Calculated properties

Formula & Symmetry & Functional & Result \\
\hline
rhombohedral B2GeO6Sr (10-14) & R-3 & r²SCAN & surface formation energy 0.7 J/m^2 \\
tetragonal S3SeZn4 & I-42m & HSE & total magnetic moment per atom 0.0 μB per atom \\
Li2TeCl6 & P-31m & HSE06 with spin-orbit coupling & calculated VBM–CBM gap 3.1 eV \\
Lu7Y8InO16(O2)8 & Cm & r²SCAN & total magnetic moment per atom 0.0 μB per atom \\